| Compound | Space group | System | Functional | Remark | Hole eff. mass (directional harmonic avg.) [m₀] |
|---|---|---|---|---|---|
| CdZn5Se6 | R3 | - | PBEsol | - | 0.246 |
| Sr3CaCuAgSb2 | Pm | 2/2 SL | r2SCAN | doubtful | 0.081 |